According to r2SCAN+rVV10, the (110) surface of Ba3P2 [Ia-3] (ending in P over 2 Ba, from the bulk band edges) has an E_vac − E_CBM of 1.88 eV.
At the r²SCAN level, the chalcopyrite GaAs₀.₅P₀.₅ (110) surface [I-42d] (top layer Ga₂AsP, then Ga₂AsP, from the bulk band edges) shows an E_vac − E_CBM of 3.65 eV.
According to r²SCAN, the orthorhombic YCrS₃ (010) surface [Pnma] (top layer a half-occupied layer of Cr, then S, from the bulk band edges) has an E_vac − E_CBM of 4.63 eV.
At the r2SCAN+rVV10 level, the (001) surface of NbIrS4 [Pmn21] (ending in 2 S over 2 S and Nb2Ir2, from the bulk band edges) shows an E_vac − E_CBM of 5.51 eV.
According to HSE, the (011) surface of Na4MoO2N2 [P-1] (ending in Na over Na and N, from the bulk band edges) has an E_vac − E_CBM of 0.50 eV.
At the r²SCAN level, the TiSi2-type RuAl₂ (111) surface (top layer Al, then Al and Ru, from the bulk band edges) shows an E_vac − E_CBM of 3.61 eV.
At the HSE level, the (11-20) surface of Ge3(PO4)F3 [R3] (ending in F over Ge, from the bulk band edges) shows an E_vac − E_CBM of 2.44 eV.
At the r²SCAN level, the triclinic ordered CuGa₀.₇₅Al₀.₂₅Se₂ (10-1) surface [P1] (top layer Cu₂Ga₂Se₄, then Cu₂GaAlSe₄, from the bulk band edges) shows an E_vac − E_CBM of 4.34 eV.
According to HSE, the (311) surface of ErPtSb [F-43m] (ending in half a plane of Er over Pt, from the bulk band edges) (remark: 4f levels left out) has an E_vac − E_CBM of 2.88 eV.
At the HSE level, the (001) surface of BaSbSe2F [P-1] (ending in Se over Sb2Se, from the bulk band edges) shows an E_vac − E_CBM of 4.10 eV.
At the HSE level, the triclinic Ca₄HfN₄ (2-21) surface [P-1] (top layer CaN (out of Ca₄HfN₄), then Ca₃HfN₃ (out of Ca₄HfN₄) and Ca₄HfN₄, from the bulk band edges) shows an E_vac − E_CBM of 1.25 eV.
According to HSE, the chalcopyrite magnesium germanium phosphide (101) surface (top layer a half-occupied layer of P, then Mg, from the bulk band edges) has an E_vac − E_CBM of 3.05 eV.
According to HSE, the (10-10) surface of 4H-SiC [P63mc] (ending in SiC over Si2C2, from the bulk band edges) has an E_vac − E_CBM of 3.05 eV. Experiment gives SiC (4H, P63mc) an electron affinity of 3.8 eV (approximate value).
According to r²SCAN, the monoclinic GaAl₂N₃ (111) surface [Cm] (top layer Ga₂AlN₃, then Al₃N₃, from the bulk band edges) has an E_vac − E_CBM of 2.24 eV.
At the HSE level, the (110) surface plane of orthorhombic NiGa₂O₄ (nickel gallate) [Imma] (top layer a half-occupied layer of Ga, then NiGaO₄, from the bulk band edges) shows an E_vac − E_CBM of 3.54 eV.
According to r2SCAN+rVV10, the orthorhombic KF·2H₂O (100) surface [Pmc2₁] (top layer F₀.₅H₂O (out of FH₂O), then H, from the bulk band edges) has an E_vac − E_CBM of 1.15 eV.